DFT results

Compound  Space group  System  Theory  Remark  Result
4H-CSi  -  complex formed by an O interstitial and Ti incorporated on the Si sublattice, 4H polytype, charge -1, spin 1/2, on the quasi-cubic site of Si, about Cs symmetry, nucleus: Si with 4 C at 1.84 to 1.92 Å, 2.96 Å from the atom with the most spin  DFT-HSE06  this charge is never the stable one; sensitive to the k-mesh  ∫(ρ↑ − ρ↓) dV over the atom's Voronoi cell 0.062 electrons; p-projected spin magnetization within the atom's PAW sphere 0.004 electrons; integrated d spin density inside the atomic PAW sphere 0.012 electrons
monoclinic HfO2  P21/c  F on O's site next to Nb on Hf's site, charge -1, spin 1/2, on the O site with 3 Hf at a mean 2.08 Å, about C1 symmetry, nucleus: Hf with 7 O at 2.08 to 2.25 Å, 3.21 Å from the atom with the most spin  r²SCAN on HSE06 geometries  this charge is never the stable one  ∫(ρ↑ − ρ↓) dV over the atom's Voronoi cell -0.051 electrons